When As2Ga3P (Imm2, #44) is calculated with GFN1-xTB (tight binding), the volume is 23 Å³ per atom.
When FePd3B4 (Pm) is calculated with PBEsol, the magnetic moment is 0.1 μB per atom.